Computed values

Task: estimate the HSE06 result for Si on C's site near the interface of SiO2 on the polar faces of 4H-SiC (model 3) (6.4 Å into the 4H-SiC from interface 1, the Si face, (0001), of 4H-SiC against SiO2, at a site bonded to 4 Si) (remark: one site in one model; one charge is only metastable; this method missed its lab check).
Answer: (+2/+1) charge transition level above the VBM of 4H-SiC -0.20 eV, ε(+2/+1) relative to the conduction band minimum of 4H-SiC, measured downward 3.34 eV, +2/+1 trap level above the valence band edge of amorphous SiO2 2.23 eV and thermodynamic transition level (+2/+1), energy below the conduction band minimum of amorphous SiO2 5.24 eV